Computed values

SCAN+rVV10 run on SnGeSTe [Pm, monoclinic] (remark: doubtful: it includes the strain energy of another functional's geometry) finished: formation energy = -0.22 eV per atom
PBEsol run on TiPtAu7 [Imm2, orthorhombic] finished: density of states within about 0.4 eV of the Fermi level = 0.708 states/eV per atom, energy of mixing from TiPt8 and TiAu8 in the I4/mmm structure = 18.51 meV/atom